First-principles data

Crystal	Symmetry	System	Theory	Remark	Result
B1 lead(II) sulfide	-	interstitial Ni atom	r²SCAN+rVV10 with HSE06 band edges	a lower state may be missing; a further charge may be stable; a charge may not be stable; this method missed its lab check	highest stable charge state 2 e
BN	F-43m	interstitial Mn	HSE	a lower state may be missing; this method missed its lab check	highest stable charge state 2 e; minimum stable charge state -1 e
c-boron arsenide	-	Mn at the B position	r²SCAN with HSE06 band edges	a further charge may be stable; this method missed its lab check	highest stable charge state 1 e; minimum stable charge state -1 e
ordered Mg0.5Zn0.5O	Pmc21	In at the Mg position, atomically ordered alloy	HSE	a lower state may be missing; a further charge may be stable; this method missed its lab check	highest stable charge state 1 e; minimum stable charge state 0.00 e
hexagonal cadmium sulphide	-	Pd at the Cd position	HSE	-	highest stable charge state 1 e; minimum stable charge state -1 e
Zn2SnO4 (zinc orthostannate)	P4122	Al at the Sn position	r²SCAN with HSE06 band edges	the carriers may be the host's own; a charge may not be stable; this method missed its lab check	highest stable charge state 1 e
3R-molybdenum disulphide	R3m	Ir at the Mo position	DD-RSH-CAM	-	highest stable charge state 1 e
ordered Ga0.75Al0.25P	P-43m	Re at the Al position, atomically ordered alloy	r²SCAN with HSE06 band edges	a charge may not be stable	highest stable charge state 2 e
stibnite antimony sulfide	Pnma	I at the S position, Wyckoff position 4c, coordinated by 3 Sb at an average distance of 2.63 Å	DD-RSH-CAM	this method missed its lab check	highest stable charge state 1 e; minimum stable charge state -1 e
1T-hafnium disulfide	P-3m1	Br at the S position	HSE	a further charge may be stable; this method missed its lab check	highest stable charge state 1 e; minimum stable charge state 0.00 e
ordered Mg0.25Zn0.75Se	P-43m	Ni at the Mg position, atomically ordered alloy	r²SCAN with HSE06 band edges	this method missed its lab check	highest stable charge state 1 e; minimum stable charge state -1 e
MgAl2O4 spinel	Fd-3m	Ce on Al's site	HSE	not checked against measurements	highest stable charge state 1 e
Si2CN4	Aea2	interstitial Mn	r²SCAN with HSE06 band edges	a lower state may be missing	highest stable charge state 2 e; minimum stable charge state -2 e
ordered In0.25Al0.75P	P-43m	interstitial Pd atom, atomically ordered alloy	DD-RSH-CAM	a lower state may be missing; a further charge may be stable; this method missed its lab check	highest stable charge state 1 e; minimum stable charge state 0.00 e
ordered Sc0.125Al0.875N	Cm	Ce at the Al position, ordered alloy, Wyckoff position 2a, coordinated by 4 N at an average distance of 1.91 Å	r²SCAN with HSE06 band edges	a further charge may be stable; not checked against measurements	highest stable charge state 1 e; minimum stable charge state -1 e
Aurivillius-phase strontium bismuth tantalate	Cmc21	C at the Sr position	HSE	a further charge may be stable	highest stable charge state 2 e; minimum stable charge state 0.00 e
monoclinic arsenic selenide	P21/c	Rh at the As position, 4e Wyckoff site, 3 Se neighbours, mean distance 2.42 Å	r²SCAN+rVV10 with HSE06 band edges	a further charge may be stable	highest stable charge state 1 e
bixbyite yttria	-	Sr at the Y position, substitutional site 8a, coordination number 6 with O ligands, mean bond length at the site 2.28 Å	r²SCAN with HSE06 band edges	this method missed its lab check	highest stable charge state 1 e
ordered Ga0.125Al0.875N	Cm	Li at the Al position, ordered alloy, Wyckoff position 2a, coordinated by 4 N at an average distance of 1.90 Å	r²SCAN with HSE06 band edges	a further charge may be stable	highest stable charge state 0.00 e
Sc_ad on free-standing ML 2H-MoTe2	-	-	HSE	a charge is only barely stable	most positive stable charge state 2 e; lowest stable charge state -1 e
gallium antimonide-I	-	Au at the Ga position	DD-RSH-CAM	-	highest stable charge state 0.00 e; minimum stable charge state -2 e
ordered AlSb0.5As0.5	P-4m2	Sr at the Al position, atomically ordered alloy	DD-RSH-CAM	this method missed its lab check	highest stable charge state 1 e; minimum stable charge state -1 e
rhombohedral antimony(III) telluride	R-3m	Bi at the Te position, Wyckoff position 6c, coordinated by 3 Sb at an average distance of 3.00 Å	DD-RSH-CAM	this method missed its lab check	highest stable charge state 0.00 e; minimum stable charge state -1 e
ordered Mg0.75Cd0.25Te	P-43m	B at the Mg position, atomically ordered alloy	DD-RSH-CAM	a further charge may be stable; this method missed its lab check	highest stable charge state 1 e; minimum stable charge state -1 e